Computed values

We ran scalar-relativistic r²SCAN on the oxygen–silver neutral-atom pair in isolation (lowest electronic state found, classical scattering, repulsive part of the potential, Ag projectile on a stationary O target, lab-frame energy) (remark: not checked against measurements) and found that its nuclear stopping cross section at 774 eV is 480 eV Å², its nuclear stopping cross section at 2323 eV is 858 eV Å², its nuclear stopping cross section at 7742 eV is 1460 eV Å² and its nuclear stopping cross section at 23227 eV is 2010 eV Å². When the aluminum–calcium neutral-atom pair in isolation (lowest electronic state found, classical scattering, repulsive part of the potential, Al projectile on a stationary Ca target, lab-frame energy) is calculated with scalar-relativistic r²SCAN (remark: not checked against measurements), the nuclear stopping cross section at 167 eV is 269 eV Å², the nuclear stopping cross section at 502 eV is 422 eV Å², the nuclear stopping cross section at 1673 eV is 608 eV Å² and the nuclear stopping cross section at 5020 eV is 785 eV Å². When the lithium–sodium neutral-atom pair in isolation (lowest electronic state found, classical scattering, repulsive part of the potential, Na projectile on a stationary Li target, lab-frame energy) is calculated with scalar-relativistic r²SCAN (remark: not checked against measurements), the nuclear stopping cross section at 431 eV is 190 eV Å², the nuclear stopping cross section at 1294 eV is 247 eV Å², the nuclear stopping cross section at 4313 eV is 256 eV Å² and the nuclear stopping cross section at 12938 eV is 233 eV Å². We ran scalar-relativistic r²SCAN on an isolated pair of neutral Mg and Nb atoms (lowest electronic state found, classical scattering by the repulsive part of the potential, Mg striking Nb at rest, by laboratory energy) (remark: not checked against measurements) and found that its nuclear stopping cross section at 126 eV is 154 eV Å², its nuclear stopping cross section at 378 eV is 256 eV Å², its nuclear stopping cross section at 1262 eV is 414 eV Å² and its nuclear stopping cross section at 3785 eV is 582 eV Å². When the scandium–arsenic neutral-atom pair in isolation (lowest electronic state found, classical scattering, repulsive part of the potential, As projectile on a stationary Sc target, lab-frame energy) is calculated with scalar-relativistic r²SCAN (remark: not checked against measurements), the nuclear stopping cross section at 267 eV is 481 eV Å², the nuclear stopping cross section at 800 eV is 863 eV Å², the nuclear stopping cross section at 2667 eV is 1420 eV Å² and the nuclear stopping cross section at 8000 eV is 2130 eV Å². When an isolated pair of neutral Kr and Te atoms (lowest electronic state found, classical scattering by the repulsive part of the potential, Kr striking Te at rest, by laboratory energy) is calculated with scalar-relativistic r²SCAN (remark: not checked against measurements), the nuclear stopping cross section at 166 eV is 433 eV Å², the nuclear stopping cross section at 497 eV is 795 eV Å², the nuclear stopping cross section at 1657 eV is 1450 eV Å² and the nuclear stopping cross section at 4970 eV is 2270 eV Å². We ran scalar-relativistic r²SCAN on the oxygen–sodium neutral-atom pair in isolation (lowest electronic state found, classical scattering, repulsive part of the potential, O projectile on a stationary Na target, lab-frame energy) (remark: not checked against measurements) and found that its nuclear stopping cross section at 170 eV is 136 eV Å², its nuclear stopping cross section at 509 eV is 214 eV Å², its nuclear stopping cross section at 1696 eV is 311 eV Å² and its nuclear stopping cross section at 5088 eV is 345 eV Å². We ran scalar-relativistic r²SCAN on the hydrogen–rhenium neutral-atom pair in isolation (lowest electronic state found, classical scattering, repulsive part of the potential, H projectile on a stationary Re target, lab-frame energy) (remark: not checked against measurements) and found that its nuclear stopping cross section at 101 eV is 1.28 eV Å², its nuclear stopping cross section at 302 eV is 1.89 eV Å², its nuclear stopping cross section at 1005 eV is 2.45 eV Å² and its nuclear stopping cross section at 3016 eV is 2.72 eV Å². We ran scalar-relativistic r²SCAN on the argon–lanthanum neutral-atom pair in isolation (lowest electronic state found, classical scattering, repulsive part of the potential, Ar projectile on a stationary La target, lab-frame energy) (remark: not checked against measurements) and found that its nuclear stopping cross section at 129 eV is 220 eV Å², its nuclear stopping cross section at 386 eV is 388 eV Å², its nuclear stopping cross section at 1288 eV is 637 eV Å² and its nuclear stopping cross section at 3863 eV is 941 eV Å². We ran scalar-relativistic r²SCAN on an isolated pair of neutral C and Ba atoms (lowest electronic state found, classical scattering by the repulsive part of the potential, C striking Ba at rest, by laboratory energy) (remark: not checked against measurements) and found that its nuclear stopping cross section at 109 eV is 48.4 eV Å², its nuclear stopping cross section at 326 eV is 83.2 eV Å², its nuclear stopping cross section at 1087 eV is 130 eV Å² and its nuclear stopping cross section at 3262 eV is 170 eV Å². We ran scalar-relativistic r²SCAN on an isolated pair of neutral Rh and Hf atoms (lowest electronic state found, classical scattering by the repulsive part of the potential, Hf striking Rh at rest, by laboratory energy) (remark: not checked against measurements) and found that its nuclear stopping cross section at 273 eV is 590 eV Å², its nuclear stopping cross section at 820 eV is 1210 eV Å², its nuclear stopping cross section at 2735 eV is 2420 eV Å² and its nuclear stopping cross section at 8204 eV is 4120 eV Å². When an isolated pair of neutral La and Ta atoms (lowest electronic state found, classical scattering by the repulsive part of the potential, Ta striking La at rest, by laboratory energy) is calculated with scalar-relativistic r²SCAN (remark: not checked against measurements), the nuclear stopping cross section at 230 eV is 628 eV Å², the nuclear stopping cross section at 691 eV is 1250 eV Å², the nuclear stopping cross section at 2303 eV is 2420 eV Å² and the nuclear stopping cross section at 6908 eV is 4110 eV Å². When the ruthenium–xenon neutral-atom pair in isolation (lowest electronic state found, classical scattering, repulsive part of the potential, Ru projectile on a stationary Xe target, lab-frame energy) is calculated with scalar-relativistic r²SCAN (remark: not checked against measurements), the nuclear stopping cross section at 177 eV is 477 eV Å², the nuclear stopping cross section at 531 eV is 926 eV Å², the nuclear stopping cross section at 1770 eV is 1720 eV Å² and the nuclear stopping cross section at 5309 eV is 2800 eV Å². We ran scalar-relativistic r²SCAN on the palladium–antimony neutral-atom pair in isolation (lowest electronic state found, classical scattering, repulsive part of the potential, Pd projectile on a stationary Sb target, lab-frame energy) (remark: not checked against measurements) and found that its nuclear stopping cross section at 187 eV is 496 eV Å², its nuclear stopping cross section at 562 eV is 979 eV Å², its nuclear stopping cross section at 1874 eV is 1830 eV Å² and its nuclear stopping cross section at 5622 eV is 3000 eV Å². When the helium–silicon neutral-atom pair in isolation (lowest electronic state found, classical scattering, repulsive part of the potential, He projectile on a stationary Si target, lab-frame energy) is calculated with scalar-relativistic r²SCAN (remark: not checked against measurements), the nuclear stopping cross section at 114 eV is 27.7 eV Å², the nuclear stopping cross section at 343 eV is 36.2 eV Å², the nuclear stopping cross section at 1143 eV is 36.0 eV Å² and the nuclear stopping cross section at 3428 eV is 30.9 eV Å². When the hydrogen–nickel neutral-atom pair in isolation (lowest electronic state found, classical scattering, repulsive part of the potential, Ni projectile on a stationary H target, lab-frame energy) is calculated with scalar-relativistic r²SCAN (remark: not checked against measurements), the nuclear stopping cross section at 5923 eV is 141 eV Å², the nuclear stopping cross section at 17768 eV is 202 eV Å², the nuclear stopping cross section at 59228 eV is 243 eV Å² and the nuclear stopping cross section at 177683 eV is 217 eV Å².